formula & case & theory & remark & net Ru loading per cycle at T = 100 °C [atoms/nm²] \\
\hline
thermal ALD of Ru on Ru(0001) from RuO4, then (CH3)2NNH2 & doses: 10 Pa for 2 s then 100 Pa for 10 s, with 5 s purges & a mean-field microkinetic model on optB88-vdW//rev-vdW-DF2 (worse than guessing on published processes) & this model missed its lab check; no growth of Ru, with solid RuO2 favoured; that may be false, as this functional puts deposition too far uphill; not yet steady & 0.00 \\